| crystal | space group | functional | remark | ZnGeP₂–ZnSiP₂ mixing energy (I4̄2d endmembers as reference) [meV/atom] |
|---|---|---|---|---|
| Zn₂SiGeP₄ | I4̄ | r2SCAN | doubtful: it includes the strain energy of another functional's geometry | 0.242 |